First-principles data

BiGa₃InNa₃KSb₁₅ [Pm]
functional: phonons at Γ and the response to a field (r²SCAN+rVV10)
total (electronic + ionic) dielectric constant passed to AMSET: 17.8
effective polar optical phonon energy: 14 meV